DFT results

formula & space group & theory & magnetic moment per atom [μB/atom] \\
\hline
Ta2Si & P4/nmm & PBE & 0.00 \\
cubic elpasolite Cs$_{2}$KYF$_{6}$ & - & PBE & 0.00 \\
Cs1 Cu4 I1 S4 & Cmmm & r2SCAN & 0.00 \\
Ag1 F4 Mn1 & C2/m & r2SCAN+U+rVV10 & 0.00 \\